Simulation summary

GaAs (space group F-43m) doped with 6.9×10²⁰ cm⁻³ P occupying 3.12% of the As sublattice, periodic dopants in the neutral charge state, lattice vectors of the r2SCAN-relaxed undoped host, spin-orbit effects omitted; HSE06 on r2SCAN geometries (remark: not checked against measurements); energy of the L valley above the CBM (undoped) 0.411 eV; doping-induced shift of the L valley relative to the conduction band edge -0.002 eV
crystalline GaAs (F-43m) containing 6.25 Ca_Ga impurities per hundred Ga sites (1.4×10²¹ cm⁻³), periodic dopants in the neutral charge state, lattice vectors of the r2SCAN-relaxed undoped host, spin-orbit effects omitted; r2SCAN meta-GGA (remark: not checked against measurements); energy of the L valley above the CBM (undoped) 0.411 eV; doping-induced shift of the L valley relative to the conduction band edge -0.044 eV